{"formula": "amorphous InGaZnO4 cooled from the melt at 3 K/ps", "case": "Zn atom (bonded to 4 O at 1.96 to 2.01 Å), defect-free, quenched sample 7", "xc": "LAK on r2SCAN geometries", "remark": "such values missed their lab check; a learned potential made the glass", "electric quadrupole interaction constant C_Q(⁶⁷Zn) [MHz]": -17.5}
{"formula": "quartz (silicon dioxide)", "sg": "P3221, no. 154", "case": "P incorporated on the O sublattice (PO), net spin 1 μB at charge +2 and 2 μB at charge +1, in a metastable form at charge +2", "xc": "HISS", "remark": "it has rearranged away from the named sites; the spin is unsure; one vibration describes it poorly; such barriers missed their lab check, and real ones can be far lower", "Marcus electron-capture barrier, q = +2 [eV]": 1.31, "classical activation energy for hole capture at charge +1, from the CC diagram [eV]": 0.05, "Marcus barrier for valence-band hole capture by the +1 charge state [eV]": 0.03}